At the LDA on r2SCAN+rVV10 geometries level, an M-phase (P21/c) Hf0.5Zr0.5O2 (001) film with 6 layers of metal ions and vacuum on both sides (Hf and Zr in alternate planes, 2×1 cell, bare, doped with 2 Sc for Hf and 1 O vacancy per 53 Å² cell, dopants in the outermost cation layer at the face with the lower vacuum level before doping) (remark: not checked against measurements) shows a solution energy (taking up bixbyite Sc2O3 and giving off monoclinic HfO2) of -0.291 eV per Sc and a change on doping in the vacuum-level step (face with the higher vacuum level before doping minus face with the lower vacuum level before doping) of 0.23 eV.